## IrHf (P4/mmm, #123), on the lattice of NbIr
GGA-PBEsol results
electronic density of states near the Fermi level (within about 0.2 eV): 0.794 states/eV per atom
average vF: 6.420 10⁵ m/s